{"formula": "PtSnS₂", "sg": "P2₁/c", "xc": "r2SCAN+rVV10", "crystallographic density Dx [g/cm³]": 7.59, "decomposition energy (negative if stable) [meV per atom]": 175, "cohesive energy of the solid [eV atom⁻¹]": 4.35}
{"formula": "LiHfMnH₆", "sg": "F-43m", "xc": "r2SCAN", "shear elastic modulus [GPa]": 86, "Young's modulus [GPa]": 208}
{"formula": "gamma-SeO₂", "sg": "Pmc2₁", "case": "(102) facet", "xc": "r2SCAN+rVV10", "remark": "perhaps lowered by a distortion", "surface energy σ [J/m²]": 0.73}
{"formula": "TlNiO3", "sg": "Pnma", "case": "(121) surface", "xc": "r2SCAN", "work function φ [eV]": 6.04}
{"formula": "CaIn₂Te₄", "sg": "P4/nbm", "xc": "r2SCAN+rVV10", "crystallographic density Dx [g/cm³]": 5.49, "decomposition energy (negative if stable) [meV per atom]": 35, "cohesive energy of the solid [eV atom⁻¹]": 3.31}
{"formula": "ZrNH", "sg": "P-62m", "xc": "r2SCAN", "volume [Å³ per atom]": 9.1}
{"formula": "NbRuS₄", "sg": "Pm", "xc": "r2SCAN+rVV10", "formation energy [eV atom⁻¹]": -0.88}
{"formula": "PtInS₄", "sg": "C2/m", "xc": "r2SCAN+rVV10", "magnetic moment per atom [μB per atom]": 0.00}
{"formula": "Sr₂Au₂BiAs", "sg": "Pmma", "xc": "r2SCAN+rVV10", "volume [Å³ per atom]": 26.9}
{"formula": "Sr₄Ru₂WO₁₂", "sg": "R-3", "xc": "r2SCAN", "largest atomic magnetic moment [Bohr magnetons]": 1.31, "net magnetization [T]": 0.00, "E(lowest non-FM order) − E(FM) [meV per magnetic atom]": -49}
{"formula": "LaCoNiIr3", "sg": "P-6m2", "xc": "r2SCAN", "remark": "the magnetic order is undecided", "magnetic moment per atom [μB per atom]": 0.00}
{"formula": "MnNi₄", "sg": "I4/m", "xc": "r2SCAN", "largest atomic magnetic moment [Bohr magnetons]": 3.56, "net magnetization [T]": 1.36, "abs(P(EF)) [%]": 58, "E(lowest non-FM order) − E(FM) [meV per magnetic atom]": 57, "measured": "Ni0.8Mn0.2 (alloy): ordered moment = 0.98 μB (for Mn, 96 K, in 20 kOe field, neutron diffuse scattering), saturation moment per atom = 0.43 μB (96 K, at elevated temperature, not extrapolated to 0 K, magnetization)"}
{"formula": "Ge₅OSe₄", "sg": "P2₁/c", "xc": "r2SCAN", "volume [Å³ per atom]": 23.1}
{"formula": "MnAs", "sg": "P6₃/mmc", "xc": "r2SCAN", "crystallographic density Dx [g/cm³]": 6.03, "decomposition energy (negative if stable) [meV per atom]": 30, "cohesive energy of the solid [eV atom⁻¹]": 3.47, "total DOS at the Fermi energy [per eV per atom]": 0.30, "measured": "MnAs (phase not stated): density = 6.18 g/cm³ (hexagonal)"}
{"formula": "Mo₂SiO₅", "sg": "I4₁/amd", "xc": "HSE06", "magnetic moment per atom [μB per atom]": 0.00}
{"formula": "stishovite (SiO₂)", "xc": "the RPA on formation and cohesion (on r2SCAN's orbitals)", "cohesive energy in the random-phase approximation [eV atom⁻¹]": 6.07, "ΔEf^RPA [eV atom⁻¹]": -2.95, "measured": "cohesive energy = 1809.7 kJ/mol, or 6.252 eV per atom (stishovite, 298 K, enthalpy of atomisation from thermochemical data), formation enthalpy = -3.0207 eV/atom (stishovite, 298 K)"}